Computed values

Crystal	Space group	Case	Theory	Remark	Result
LaMg2NbN4	Pmn21	electrons	HSE06 + spin-orbit coupling	-	thermoelectric power at 600 K and a carrier density of 1e+18 cm⁻³ -531 μV/K; thermoelectric power at 600 K and a carrier density of 1e+19 cm⁻³ -334 μV/K; thermoelectric power at 600 K and a carrier density of 1e+20 cm⁻³ -153 μV/K; thermoelectric power at 600 K and a carrier density of 1e+21 cm⁻³ -83 μV/K
Sr2ScInS5	Cmc21	p-type conduction	HSE06 + spin-orbit coupling	-	thermoelectric power at 600 K and a carrier density of 1e+18 cm⁻³ 623 μV/K; thermoelectric power at 600 K and a carrier density of 1e+19 cm⁻³ 426 μV/K; thermoelectric power at 600 K and a carrier density of 1e+20 cm⁻³ 240 μV/K; thermoelectric power at 600 K and a carrier density of 1e+21 cm⁻³ 102 μV/K
RbGaH2AsO4F3	C2/c	p-type conduction	HSE06 + spin-orbit coupling	The holes are so heavy that they may hop rather than move in bands, which the calculation assumes	thermoelectric power at 600 K and a carrier density of 1e+18 cm⁻³ 838 μV/K; thermoelectric power at 600 K and a carrier density of 1e+19 cm⁻³ 640 μV/K; thermoelectric power at 600 K and a carrier density of 1e+20 cm⁻³ 442 μV/K; thermoelectric power at 600 K and a carrier density of 1e+21 cm⁻³ 243 μV/K
WMo3Te6Se2	P-6m2	holes	r2SCAN + spin-orbit coupling	The undoped crystal's own electrons and holes change the coefficient by 10 μV/K or more up to 10¹⁹ per cm³ at 600 K and up to 10²⁰ at 900 K, and the second set's often at heavier doping and lower temperature too. Those values, of which some even have their sign reversed, hang on the gap, and on giving electrons and holes the same relaxation time. r2SCAN usually makes a gap too narrow	thermoelectric power at 600 K and a carrier density of 1e+18 cm⁻³ -51 μV/K; thermoelectric power at 600 K and a carrier density of 1e+19 cm⁻³ 385 μV/K; thermoelectric power at 600 K and a carrier density of 1e+20 cm⁻³ 253 μV/K; thermoelectric power at 600 K and a carrier density of 1e+21 cm⁻³ 107 μV/K
wurtzite AlAs	P63mc	p-type conduction	r2SCAN + spin-orbit coupling	-	thermoelectric power at 600 K and a carrier density of 1e+18 cm⁻³ 578 μV/K; thermoelectric power at 600 K and a carrier density of 1e+19 cm⁻³ 383 μV/K; thermoelectric power at 600 K and a carrier density of 1e+20 cm⁻³ 204 μV/K; thermoelectric power at 600 K and a carrier density of 1e+21 cm⁻³ 81 μV/K
Rb2Bi2(SeO3)3F2	Cm	p-type conduction	HSE06 + spin-orbit coupling	-	thermoelectric power at 600 K and a carrier density of 1e+18 cm⁻³ 711 μV/K; thermoelectric power at 600 K and a carrier density of 1e+19 cm⁻³ 513 μV/K; thermoelectric power at 600 K and a carrier density of 1e+20 cm⁻³ 314 μV/K; thermoelectric power at 600 K and a carrier density of 1e+21 cm⁻³ 116 μV/K
MgGe2O5	C2/c	p-type conduction	r2SCAN + spin-orbit coupling	-	thermoelectric power at 600 K and a carrier density of 1e+18 cm⁻³ 789 μV/K; thermoelectric power at 600 K and a carrier density of 1e+19 cm⁻³ 590 μV/K; thermoelectric power at 600 K and a carrier density of 1e+20 cm⁻³ 393 μV/K; thermoelectric power at 600 K and a carrier density of 1e+21 cm⁻³ 202 μV/K
BiInS2	R-3m	p-type conduction	r2SCAN + spin-orbit coupling	The undoped crystal's own electrons and holes change the coefficient by 10 μV/K or more up to 10²¹ per cm³ at 300 K, up to 10²¹ at 600 K and up to 10²¹ at 900 K, and the second set's often at heavier doping and lower temperature too. Those values, of which some even have their sign reversed, hang on the overlap, and on giving electrons and holes the same relaxation time. r2SCAN can close a real gap. HSE06 gives these bands no gap	thermoelectric power at 600 K and a carrier density of 1e+18 cm⁻³ -3 μV/K; thermoelectric power at 600 K and a carrier density of 1e+19 cm⁻³ -3 μV/K; thermoelectric power at 600 K and a carrier density of 1e+20 cm⁻³ -3 μV/K; thermoelectric power at 600 K and a carrier density of 1e+21 cm⁻³ -4 μV/K
C2H5LiS	P21/c	conduction-band electrons	r2SCAN + spin-orbit coupling	-	thermoelectric power at 600 K and a carrier density of 1e+18 cm⁻³ -582 μV/K; thermoelectric power at 600 K and a carrier density of 1e+19 cm⁻³ -384 μV/K; thermoelectric power at 600 K and a carrier density of 1e+20 cm⁻³ -197 μV/K; thermoelectric power at 600 K and a carrier density of 1e+21 cm⁻³ -58 μV/K
ZnSn2O5	Cmcm	conduction-band electrons	HSE06 + spin-orbit coupling	-	thermoelectric power at 600 K and a carrier density of 1e+18 cm⁻³ -412 μV/K; thermoelectric power at 600 K and a carrier density of 1e+19 cm⁻³ -221 μV/K; thermoelectric power at 600 K and a carrier density of 1e+20 cm⁻³ -74 μV/K
TlBiTe2	R-3m	conduction-band electrons	r2SCAN + spin-orbit coupling	The undoped crystal's own electrons and holes change the coefficient by 10 μV/K or more up to 10¹⁹ per cm³ at 300 K, up to 10¹⁹ at 600 K and up to 10²⁰ at 900 K, and the second set's often at heavier doping and lower temperature too. Those values hang on the gap, and on giving electrons and holes the same relaxation time. r2SCAN usually makes a gap too narrow. HSE06 gives these bands a gap of 0.05 eV	thermoelectric power at 600 K and a carrier density of 1e+18 cm⁻³ -10 μV/K; thermoelectric power at 600 K and a carrier density of 1e+19 cm⁻³ -90 μV/K; thermoelectric power at 600 K and a carrier density of 1e+20 cm⁻³ -138 μV/K; thermoelectric power at 600 K and a carrier density of 1e+21 cm⁻³ -58 μV/K
PtSe2	R-3m	holes	r2SCAN + spin-orbit coupling	The undoped crystal's own electrons and holes change the coefficient by 10 μV/K or more up to 10¹⁹ per cm³ at 300 K, up to 10²⁰ at 600 K and up to 10²⁰ at 900 K, and the second set's often at heavier doping and lower temperature too. Those values, of which some even have their sign reversed, hang on the gap, and on giving electrons and holes the same relaxation time. r2SCAN usually makes a gap too narrow. HSE06 gives these bands a gap of 0.46 eV	thermoelectric power at 600 K and a carrier density of 1e+18 cm⁻³ -148 μV/K; thermoelectric power at 600 K and a carrier density of 1e+19 cm⁻³ -86 μV/K; thermoelectric power at 600 K and a carrier density of 1e+20 cm⁻³ 176 μV/K; thermoelectric power at 600 K and a carrier density of 1e+21 cm⁻³ 63 μV/K
AlAsO4	P3121	conduction-band electrons	r2SCAN + spin-orbit coupling	-	thermoelectric power at 600 K and a carrier density of 1e+18 cm⁻³ -495 μV/K; thermoelectric power at 600 K and a carrier density of 1e+19 cm⁻³ -299 μV/K; thermoelectric power at 600 K and a carrier density of 1e+20 cm⁻³ -126 μV/K
BaGaSbO5	C2/c	holes	r2SCAN + spin-orbit coupling	-	thermoelectric power at 600 K and a carrier density of 1e+18 cm⁻³ 776 μV/K; thermoelectric power at 600 K and a carrier density of 1e+19 cm⁻³ 578 μV/K; thermoelectric power at 600 K and a carrier density of 1e+20 cm⁻³ 379 μV/K; thermoelectric power at 600 K and a carrier density of 1e+21 cm⁻³ 183 μV/K
Ag3PS4	Pmn21	p-type conduction	HSE06 + spin-orbit coupling	-	thermoelectric power at 600 K and a carrier density of 1e+18 cm⁻³ 612 μV/K; thermoelectric power at 600 K and a carrier density of 1e+19 cm⁻³ 415 μV/K; thermoelectric power at 600 K and a carrier density of 1e+20 cm⁻³ 226 μV/K; thermoelectric power at 600 K and a carrier density of 1e+21 cm⁻³ 86 μV/K
Mg4ZnSe5	R3m	holes	HSE06 + spin-orbit coupling	-	thermoelectric power at 600 K and a carrier density of 1e+18 cm⁻³ 571 μV/K; thermoelectric power at 600 K and a carrier density of 1e+19 cm⁻³ 375 μV/K; thermoelectric power at 600 K and a carrier density of 1e+20 cm⁻³ 197 μV/K; thermoelectric power at 600 K and a carrier density of 1e+21 cm⁻³ 87 μV/K
Cu2ZnSiTeSe3	Cm	p-type conduction	r2SCAN + spin-orbit coupling	The undoped crystal's own electrons and holes change the coefficient by 10 μV/K or more up to 10¹⁸ per cm³ at 600 K and up to 10¹⁹ at 900 K, and the second set's often at heavier doping and lower temperature too. Those values, of which some even have their sign reversed, hang on the gap, and on giving electrons and holes the same relaxation time. r2SCAN usually makes a gap too narrow. HSE06 gives these bands a gap of 1.27 eV	thermoelectric power at 600 K and a carrier density of 1e+18 cm⁻³ 597 μV/K; thermoelectric power at 600 K and a carrier density of 1e+19 cm⁻³ 412 μV/K; thermoelectric power at 600 K and a carrier density of 1e+20 cm⁻³ 239 μV/K; thermoelectric power at 600 K and a carrier density of 1e+21 cm⁻³ 123 μV/K
BaPd(SO4)2	C2/m	p-type conduction	r2SCAN + spin-orbit coupling	The undoped crystal's own electrons and holes change the coefficient by 10 μV/K or more up to 10¹⁸ per cm³ at 900 K, and the second set's often at heavier doping and lower temperature too. Those values hang on the gap, and on giving electrons and holes the same relaxation time. r2SCAN usually makes a gap too narrow. HSE06 gives these bands a gap of 3.32 eV; The holes are so heavy that they may hop rather than move in bands, which the calculation assumes	thermoelectric power at 600 K and a carrier density of 1e+18 cm⁻³ 785 μV/K; thermoelectric power at 600 K and a carrier density of 1e+19 cm⁻³ 587 μV/K; thermoelectric power at 600 K and a carrier density of 1e+20 cm⁻³ 388 μV/K; thermoelectric power at 600 K and a carrier density of 1e+21 cm⁻³ 182 μV/K
Sr2Mg2P3	C2/m	holes	r2SCAN + spin-orbit coupling	The undoped crystal's own electrons and holes change the coefficient by 10 μV/K or more up to 10¹⁹ per cm³ at 900 K, and the second set's often at heavier doping and lower temperature too. Those values hang on the gap, and on giving electrons and holes the same relaxation time. r2SCAN usually makes a gap too narrow. HSE06 gives these bands a gap of 1.10 eV	thermoelectric power at 600 K and a carrier density of 1e+18 cm⁻³ 588 μV/K; thermoelectric power at 600 K and a carrier density of 1e+19 cm⁻³ 397 μV/K; thermoelectric power at 600 K and a carrier density of 1e+20 cm⁻³ 205 μV/K; thermoelectric power at 600 K and a carrier density of 1e+21 cm⁻³ 30 μV/K
Cs2HgPdCl6	I4/mmm	holes	r2SCAN + spin-orbit coupling	The undoped crystal's own electrons and holes change the coefficient by 10 μV/K or more up to 10¹⁸ per cm³ at 900 K, and the second set's often at heavier doping and lower temperature too. Those values hang on the gap, and on giving electrons and holes the same relaxation time. r2SCAN usually makes a gap too narrow. HSE06 gives these bands a gap of 2.15 eV	thermoelectric power at 600 K and a carrier density of 1e+18 cm⁻³ 688 μV/K; thermoelectric power at 600 K and a carrier density of 1e+19 cm⁻³ 490 μV/K; thermoelectric power at 600 K and a carrier density of 1e+20 cm⁻³ 295 μV/K; thermoelectric power at 600 K and a carrier density of 1e+21 cm⁻³ 121 μV/K
MgCd3S4	P-43m	p-type conduction	r2SCAN + spin-orbit coupling	-	thermoelectric power at 600 K and a carrier density of 1e+18 cm⁻³ 728 μV/K; thermoelectric power at 600 K and a carrier density of 1e+19 cm⁻³ 529 μV/K; thermoelectric power at 600 K and a carrier density of 1e+20 cm⁻³ 333 μV/K; thermoelectric power at 600 K and a carrier density of 1e+21 cm⁻³ 151 μV/K
Zr2NiRuSb2	I-42d	p-type conduction	HSE06 + spin-orbit coupling	-	thermoelectric power at 600 K and a carrier density of 1e+18 cm⁻³ 635 μV/K; thermoelectric power at 600 K and a carrier density of 1e+19 cm⁻³ 441 μV/K; thermoelectric power at 600 K and a carrier density of 1e+20 cm⁻³ 266 μV/K; thermoelectric power at 600 K and a carrier density of 1e+21 cm⁻³ 147 μV/K
Ba2TbSbO6	Fm-3m	p-type conduction	hybrid DFT (HSE06)	-	thermoelectric power at 600 K and a carrier density of 1e+18 cm⁻³ 814 μV/K; thermoelectric power at 600 K and a carrier density of 1e+19 cm⁻³ 616 μV/K; thermoelectric power at 600 K and a carrier density of 1e+20 cm⁻³ 418 μV/K; thermoelectric power at 600 K and a carrier density of 1e+21 cm⁻³ 221 μV/K
Ca3Ga2P4	C2/c	electrons	HSE06 + spin-orbit coupling	-	thermoelectric power at 600 K and a carrier density of 1e+18 cm⁻³ -678 μV/K; thermoelectric power at 600 K and a carrier density of 1e+19 cm⁻³ -481 μV/K; thermoelectric power at 600 K and a carrier density of 1e+20 cm⁻³ -296 μV/K; thermoelectric power at 600 K and a carrier density of 1e+21 cm⁻³ -140 μV/K
CsB9H14	P-1	conduction-band electrons	HSE06 + spin-orbit coupling	-	thermoelectric power at 600 K and a carrier density of 1e+18 cm⁻³ -727 μV/K; thermoelectric power at 600 K and a carrier density of 1e+19 cm⁻³ -528 μV/K; thermoelectric power at 600 K and a carrier density of 1e+20 cm⁻³ -330 μV/K; thermoelectric power at 600 K and a carrier density of 1e+21 cm⁻³ -132 μV/K
Li8N2Se	I41md	p-type conduction	r2SCAN + spin-orbit coupling	The holes are so heavy that they may hop rather than move in bands, which the calculation assumes	thermoelectric power at 600 K and a carrier density of 1e+18 cm⁻³ 853 μV/K; thermoelectric power at 600 K and a carrier density of 1e+19 cm⁻³ 654 μV/K; thermoelectric power at 600 K and a carrier density of 1e+20 cm⁻³ 456 μV/K; thermoelectric power at 600 K and a carrier density of 1e+21 cm⁻³ 256 μV/K
Y2Ag2Te3Se	Cm	p-type conduction	r2SCAN + spin-orbit coupling	The undoped crystal's own electrons and holes change the coefficient by 10 μV/K or more up to 10¹⁸ per cm³ at 900 K, and the second set's often at heavier doping and lower temperature too. Those values hang on the gap, and on giving electrons and holes the same relaxation time. r2SCAN usually makes a gap too narrow. HSE06 gives these bands a gap of 1.23 eV	thermoelectric power at 600 K and a carrier density of 1e+18 cm⁻³ 472 μV/K; thermoelectric power at 600 K and a carrier density of 1e+19 cm⁻³ 279 μV/K; thermoelectric power at 600 K and a carrier density of 1e+20 cm⁻³ 122 μV/K; thermoelectric power at 600 K and a carrier density of 1e+21 cm⁻³ 74 μV/K
NaBe4SbO7	P63mc	holes	HSE06 + spin-orbit coupling	-	thermoelectric power at 600 K and a carrier density of 1e+18 cm⁻³ 817 μV/K; thermoelectric power at 600 K and a carrier density of 1e+19 cm⁻³ 619 μV/K; thermoelectric power at 600 K and a carrier density of 1e+20 cm⁻³ 421 μV/K; thermoelectric power at 600 K and a carrier density of 1e+21 cm⁻³ 223 μV/K
LaInO3	P63/mmc	conduction-band electrons	HSE06 + spin-orbit coupling	-	thermoelectric power at 600 K and a carrier density of 1e+18 cm⁻³ -465 μV/K; thermoelectric power at 600 K and a carrier density of 1e+19 cm⁻³ -271 μV/K; thermoelectric power at 600 K and a carrier density of 1e+20 cm⁻³ -107 μV/K
InGaAsP	R3m	holes	HSE06 + spin-orbit coupling	-	thermoelectric power at 600 K and a carrier density of 1e+18 cm⁻³ 489 μV/K; thermoelectric power at 600 K and a carrier density of 1e+19 cm⁻³ 302 μV/K; thermoelectric power at 600 K and a carrier density of 1e+20 cm⁻³ 157 μV/K; thermoelectric power at 600 K and a carrier density of 1e+21 cm⁻³ 58 μV/K
BaSr(SeO4)2	R-3	p-type conduction	r2SCAN + spin-orbit coupling	The holes are so heavy that they may hop rather than move in bands, which the calculation assumes	thermoelectric power at 600 K and a carrier density of 1e+18 cm⁻³ 842 μV/K; thermoelectric power at 600 K and a carrier density of 1e+19 cm⁻³ 643 μV/K; thermoelectric power at 600 K and a carrier density of 1e+20 cm⁻³ 445 μV/K; thermoelectric power at 600 K and a carrier density of 1e+21 cm⁻³ 251 μV/K
SrMg2N2	P-3m1	electrons	HSE06 + spin-orbit coupling	-	thermoelectric power at 600 K and a carrier density of 1e+18 cm⁻³ -493 μV/K; thermoelectric power at 600 K and a carrier density of 1e+19 cm⁻³ -312 μV/K; thermoelectric power at 600 K and a carrier density of 1e+20 cm⁻³ -187 μV/K; thermoelectric power at 600 K and a carrier density of 1e+21 cm⁻³ -78 μV/K